Computed values

RPBE//rev-vdW-DF2 predicts that the reaction IrCp(CO)2(g) + 11/4 O3(g) → Ir(s) + 3/4 CpH(g) + 5/4 CO2(g) + 2 CO(g) + 11/4 O2(g) + 1/4 H2O(g) (remark: this method missed its lab check, putting depositions too far uphill) has an electronic energy change of the reaction, ΔE of -8.43 eV, a ΔG_rxn (200 °C, each gas at 1 bar) of -10.72 eV, a ΔG_rxn (300 °C, each gas at 1 bar) of -11.18 eV and a ΔG_rxn (400 °C, each gas at 1 bar) of -11.63 eV.

r2SCAN+rVV10//rev-vdW-DF2 gives the reaction Sc(N(CH3)2)3(g) + 3/2 Si2Cl6(g) → ScSi(s) + 2 SiCl4(g) + 3 CH3NCH2(g) + H2(g) + HCl(g) (remark: this method missed its lab check, putting depositions too far uphill) an electronic energy change of the reaction, ΔE of 3.72 eV, a ΔG_rxn (200 °C, each gas at 1 bar) of 0.34 eV, a ΔG_rxn (300 °C, each gas at 1 bar) of -0.26 eV and a ΔG_rxn (400 °C, each gas at 1 bar) of -0.85 eV.

rev-vdW-DF2 gives the reaction Cu(hfac)2(g) + chd(g) → Cu(s) + 2 Hhfac(g) + C6H6(g) (Hhfac: hexafluoroacetylacetone (enol), chd: 1,3-cyclohexadiene, hfac: hexafluoroacetylacetonate) (remark: this method missed its lab check, putting depositions too far uphill) an electronic energy change of the reaction, ΔE of -1.24 eV, a ΔG_rxn (200 °C, each gas at 1 bar) of -2.11 eV, a ΔG_rxn (300 °C, each gas at 1 bar) of -2.28 eV and a ΔG_rxn (400 °C, each gas at 1 bar) of -2.44 eV.

rev-vdW-DF2 gives the reaction TaH3Cp2(g) + Si2Cl6(g) + 19/6 H2(g) → TaSi2(s) + 10/3 CH3CCH(g) + 6 HCl(g) (remark: this method missed its lab check, putting depositions too far uphill) an electronic energy change of the reaction, ΔE of 8.19 eV, a ΔG_rxn (200 °C, each gas at 1 bar) of 4.61 eV, a ΔG_rxn (300 °C, each gas at 1 bar) of 3.87 eV and a ΔG_rxn (400 °C, each gas at 1 bar) of 3.14 eV.

rev-vdW-DF2 gives the reaction ZrF4(g) → ZrF4(s) (remark: this method missed its lab check, putting depositions too far uphill) an electronic energy change of the reaction, ΔE of -1.95 eV, a ΔG_rxn (200 °C, each gas at 1 bar) of -0.85 eV, a ΔG_rxn (300 °C, each gas at 1 bar) of -0.63 eV and a ΔG_rxn (400 °C, each gas at 1 bar) of -0.42 eV.

rev-vdW-DF2 gives the reaction 2 NiCp2(g) + 3 Al(CH3)3(g) → Ni2Al3(s) + 69/14 CpH(g) + 61/14 CH4(g) (remark: this method missed its lab check, putting depositions too far uphill) an electronic energy change of the reaction, ΔE of -5.41 eV, a ΔG_rxn (200 °C, each gas at 1 bar) of -7.00 eV, a ΔG_rxn (300 °C, each gas at 1 bar) of -7.34 eV and a ΔG_rxn (400 °C, each gas at 1 bar) of -7.65 eV.

RPBE//rev-vdW-DF2 predicts that the Rh(CH2CHCH2)(CO)2 + NH3 reaction Rh(CH2CHCH2)(CO)2(g) + 3 NH3(g) → Rh(s) + 3 HCN(g) + 2 CO(g) + 11/2 H2(g) (remark: this method missed its lab check, putting depositions too far uphill) has an electronic energy change of the reaction, ΔE of 7.32 eV, a ΔG_rxn (200 °C, each gas at 1 bar) of 1.99 eV, a ΔG_rxn (300 °C, each gas at 1 bar) of 1.15 eV and a ΔG_rxn (400 °C, each gas at 1 bar) of 0.30 eV.

rev-vdW-DF2 gives the reaction Co(acac)3(g) + 4 SiH3Cl(g) → CoSi2(s) + 3 CH3CCH(g) + 2 SiCl2(g) + 6 CO(g) + 21/2 H2(g) (acac: acetylacetonate) (remark: this method missed its lab check, putting depositions too far uphill) an electronic energy change of the reaction, ΔE of 15.88 eV, a ΔG_rxn (200 °C, each gas at 1 bar) of 2.61 eV, a ΔG_rxn (300 °C, each gas at 1 bar) of 0.25 eV and a ΔG_rxn (400 °C, each gas at 1 bar) of -2.11 eV.